Computed values

We ran DFT (r2SCAN) on a (20-21) slab of YbAgGe in P-62m and found that its surface energy is 1.10 J/m².

We ran DFT (r2SCAN) on a (11-20) slab of Zr6NiSb2 in P-62m (nonmagnetic calculation) and found that its surface energy is 1.63 J/m².